DFT results

SrGeAs2 (I-42d)
functional: r²SCAN+rVV10
CBM effective mass: 0.40 m0

Ag3SCl (P21)
functional: r²SCAN
CBM effective mass: 0.28 m0

BaCoO2Cl (Cmcm)
functional: r²SCAN+U
CBM effective mass: 2.00 m0

C13H16N4O2 (P21212)
functional: r²SCAN+rVV10
CBM effective mass: 4.60 m0